Calculated properties

monoclinic ZnBF5 (space group C2/c, monoclinic), Ag-for-Zn substitution, site fraction 1/4 / PBEsol / M_tot per cell 1 Bohr magnetons / largest atomic spin magnetic moment 0.550 Bohr magnetons
rhombohedral K4Ta3NbO12 (space group R-3m, rhombohedral) / vdW-DF2 / calculated widest DOS gap near the Fermi level EF 1.931 eV / calculated E_LUMO − E_HOMO 1.931 eV
cubic aluminum nitride (AlN) (space group F-43m, cubic), Te-for-Al substitution, site fraction 1/27 / HSE06 / calculated widest DOS gap near the Fermi level EF 1.964 eV / calculated E_LUMO − E_HOMO 0.000 eV [expt.: undoped AlN (zincblende, F-43m): band gap 5.4 eV (0 K)]
tetragonal CsTl2NbTe4 (space group I-42m, tetragonal), (100) surface plane, d_slab = 8.2 Å / HSE06 / calculated Eg 2.15 eV